Simulation summary

Q: What does transition-state theory on r2SCAN+rVV10 (no better than guessing on published processes) give for the initial uptake of bis(N,N'-diisopropylacetamidinato)manganese with no inhibitor on bare Cu(111) vs. a-SiO2 (4.1 OH/nm²) (precursor at 10 Pa) (remark: this method missed its lab check on sticking probabilities; first steps on ideal surfaces, not a film's selectivity; one patch of a glass that a learned potential made; the slab has a lower form; this approach missed its lab check on selectivity; uptake on Cu(111) may be too high; uptake on SiO2 may be too high)?
A: The log10[uptake rate on Cu(111) / uptake rate on SiO2] at 150 °C is 0.0, the log10[uptake rate on Cu(111) / uptake rate on SiO2] at 250 °C is 0.0 and the log10[uptake rate on Cu(111) / uptake rate on SiO2] at 350 °C is 0.0.